First-principles data

Within rev-vdW-DF2//r²SCAN+rVV10, SiPh(OMe)3 adsorbed on amorphous SiO2 with 4.1 Si-CH3 per nm² (coverage 0.69 per nm², intact) (remark: not checked against measurements; one small patch, and a learned potential made the glass) is found to have an electronic adsorption energy ΔE_ads, exothermic negative of -0.78 eV.

Within RPA@PBEsol//r²SCAN+rVV10, SiMe3(NMe2) adsorbed on Si(100)-(2×1), with one H on each dimer atom (coverage 0.85 per nm², intact) (remark: not checked against measurements) is found to have an electronic adsorption energy ΔE_ads, exothermic negative of -0.29 eV.